vacuum-separated HfO$_2$ (010) slab containing 5 cation planes and constructed from the nonpolar orthorhombic structure (space group Pbcn), Miller indices referred to a 4.9 × 5.7 × 5.2 Å cell, clean surface by r2SCAN+rVV10 (remark: not checked against measurements) => surface excess stress parallel to the cell edge of length 4.90 Å (positive values indicate tension) 1.08 N/m, surface stress f$_⊥$ (perpendicular to the 4.90 Å cell edge, positive for tension) 3.41 N/m, unsigned shear surface stress along the cell's 4.90 Å side 0.03 N/m